Compound	Symmetry	System	Method	Surface formation energy [J/m²]
Fe2AlGe	P4/mmm	(001) surface, ending in half a plane of AlGe over 2 Fe	r²SCAN	1.74
Sr₅As₄	Cmce	(110) surface plane, top layer a half layer of Sr, then Sr and As	r2SCAN+rVV10	0.85